{"compound": "bare Ru(0001)", "system": "bis(cyclopentadienyl)dimethylhafnium adsorbed on a full inhibitor layer of butanal (bound by butanal → C4H7O* + ½ H2; 3.8 per nm²), less one molecule per cell,, 1.57 nm² cell", "method": "optB88-vdW//r²SCAN+rVV10", "remark": "not checked against measurements; the inhibitors move aside, over an unknown barrier", "molecular ΔE_ads (negative for binding) [eV]": -1.07}
{"compound": "clean (110) surface of tungsten", "system": "dimethylbis(methylcyclopentadienyl)hafnium adsorbed on a full inhibitor layer of acetylacetone (enol) (bound by Hacac → C5H7O2* + ½ H2; 2.7 per nm²), 1.48 nm² surface unit cell", "method": "rev-vdW-DF2//r²SCAN+rVV10", "remark": "not checked against measurements", "molecular ΔE_ads (negative for binding) [eV]": -0.59}
{"compound": "a-SiO2 slab with 4.1 surface OH per nm²", "system": "reaction O-H* + MoO2Cl2 → O-MoO2Cl* + HCl at a full inhibitor layer of benzoic acid (bound by PhCOOH + OH* → C7H5O2* + H2O; 3.4 per nm²), less one molecule per cell,, 1.45 nm² surface unit cell", "method": "r²SCAN+rVV10", "remark": "one patch of a glass that a learned potential made; the slab has a lower form", "d(H–Cl) of the reacting pair at the TS [Å]": 1.36, "d(Mo–O) of the reacting pair at the TS [Å]": 2.04, "d(O–H) of the reacting pair at the TS [Å]": 1.54, "d(Mo–Cl) of the reacting pair at the TS [Å]": 2.70}
{"compound": "a-HfO2 slab with 6.7 surface OH per nm²", "system": "MoCl5 adsorbed on a full inhibitor layer of acetylacetone (enol) (bound by Hacac + OH* → C5H7O2* + H2O; 3.3 per nm²), 1.19 nm² surface unit cell", "method": "rev-vdW-DF2//r²SCAN+rVV10", "remark": "not checked against measurements; an electron may have moved between the precursor and the surface; one patch of a glass that a learned potential made; the adsorbed precursor is ionized, so this holds only at about one per cell", "molecular ΔE_ads (negative for binding) [eV]": -0.84}
{"compound": "bare TiN(100)", "system": "reaction C2F3O2* + H2 → CF3COOH + H* at a full inhibitor layer of CF3COOH (bound by CF3COOH → C2O2F3* + ½ H2; 5.6 per nm²), 1.78 nm² cell", "method": "optB88-vdW//r²SCAN+rVV10", "remark": "r2SCAN+rVV10 missed its lab check on layers' densities and losses; a higher saddle may lie on the way", "reaction barrier from the adsorbed state [eV]": 1.66, "TS energy relative to separated reactants [eV]": 1.60}
{"compound": "clean (100) surface of copper", "system": "(cyclopentadienyl)tris(dimethylamido)hafnium adsorbed, 1.01 nm² surface unit cell", "method": "transition-state theory on optB88-vdW//r²SCAN+rVV10", "remark": "not checked against measurements; crowded by its periodic images; the adsorbed molecule has a nearly broken bond", "Arrhenius activation energy Ea,des for desorption of the intact molecule, T = 250 °C [eV]": 1.32, "log10 of the molecular desorption rate constant in s⁻¹ at 150 °C": 3.5, "log10 of the molecular desorption rate constant in s⁻¹ at 250 °C": 6.5, "log10 of the molecular desorption rate constant in s⁻¹ at 350 °C": 8.6, "log10 of the molecular desorption rate constant in s⁻¹ at 450 °C": 10.0}
{"compound": "a-Si3N4 with 4.3 NH2/nm² and 4.3 NH/nm²", "system": "tetrakis(dimethylamido)hafnium adsorbed on a full inhibitor layer of pinacolborane (bound by HBpin + H* → BC6H12O2* + H2; 1.7 per nm²), 1.16 nm² surface unit cell", "method": "transition-state theory on r²SCAN+rVV10", "remark": "not checked against measurements; one patch of a glass that a learned potential made; the slab has a lower form; with estimated vibrations", "Arrhenius activation energy Ea,des for desorption of the intact molecule, T = 250 °C [eV]": 0.74, "base-10 logarithm of the Arrhenius A factor for non-dissociative desorption in s⁻¹ at 250 °C": 19.1, "log10 of the molecular desorption rate constant in s⁻¹ at 150 °C": 10.2, "log10 of the molecular desorption rate constant in s⁻¹ at 250 °C": 11.9, "log10 of the molecular desorption rate constant in s⁻¹ at 350 °C": 13.1}